DFT results

Compound & Space group & Functional & Remark & Highest Γ-point phonon frequency [cm-1] \\
\hline
Cs2TeO4 & #121 & LDA & without LO-TO splitting & 781 \\